Calculated properties

1. aqueous half-reaction [Co(NH3)3(H2O)3]³⁺ + e⁻ ⇌ [Co(NH3)3(H2O)3]²⁺: PBE0-D3(BJ)/SMD//B3LYP-D4 with 12 explicit outer waters (remark: the method's mean absolute error on like measurements is 0.19 V; a species may have a lower form) standard reduction potential vs SHE 1.25 V
2. N_O in amorphous In-Ga-Zn-O (In:Ga:Zn = 3:1:2): DFT (r2SCAN) (remark: a learned potential made the glass; not checked against measurements, and a related check on crystals missed; a single hole may be bound too weakly) standard deviation over sites of the transition level (+1/0) 0.44 eV, standard deviation over sites of the transition level (0/-1) 0.45 eV, standard deviation over sites of the transition level above valence band (+1/0) 0.44 eV, standard deviation over sites of the transition level above valence band (0/-1) 0.47 eV
3. MgO (space group Fm-3m), recoiling Mg atom, bonded to 6 O, 184-atom cell at 0 K, kicked about 3° off [100], 3° from pointing at a bonded neighbour, on a line that passes 0.1 Å from the O atom 2.1 Å ahead: r2SCAN molecular dynamics greatest kinetic energy of any other atom (after a recoil of 11.9 eV) 5.7 eV, greatest kinetic energy of any other atom (after a recoil of 20.6 eV) 11.2 eV, greatest kinetic energy of any other atom (after a recoil of 29.7 eV) 17.6 eV, greatest kinetic energy of any other atom (after a recoil of 42.8 eV) 27.1 eV, greatest kinetic energy of any other atom (after a recoil of 51.4 eV) 33.3 eV, greatest kinetic energy of any other atom (after a recoil of 61.6 eV) 41.0 eV
4. α-quartz SiO$_2$(0001) with 9.7 Q2 silanols (OH groups) per nm², etch step (*O)2SiF(OH) + H2O(g) → (*O)SiF(OH)2 + *OH (H2O breaking the Si-O back bond), surface unit cell of 1.44 nm²: r2SCAN+rVV10 length of the new Si-O bond in the product 1.63 Å, length of the new O-H bond in the product 0.97 Å
5. tellurantimony (diantimony tritelluride), substitutional H impurity at the Te site (H$_\text{Te}$), at the 6c position, 3 × Sb at ⟨d⟩ = 3.00 Å: r2SCAN+rVV10 Bader charge of the H atom (defect charge +1) -0.33 e, Bader charge of the H atom (defect charge -1) -0.32 e
6. 3-layer stack of GaSe in AbbA BaaB AbbA stacking, site order: bottom to top, uppercase = anion: rev-vdW-DF2 (remark: not checked against measurements) spacing between the facing atomic planes of layers 1 and 2 (from the bottom) 3.240 Å, spacing between the facing atomic planes of layers 2 and 3 (from the bottom) 3.240 Å
7. O substituting for S in free-standing monolayer 1T-PtS$_2$: hybrid DFT (HSE06) (remark: a hybrid suits the metal reservoir poorly; a lower bound, as the guest's own compounds aren't counted; not checked against measurements) formation energy when neutral (Pt-rich, with O from O2 gas) -0.31 eV, formation energy when neutral (S-rich, with O from O2 gas) 0.41 eV
8. the gas-phase dissociative electron attachment e⁻ + Sc(OH) → Sc + OH⁻: r2SCAN-D4//ωB97X-D3(BJ) (remark: not checked against measurements) thermochemical threshold energy at 0 K 3.51 eV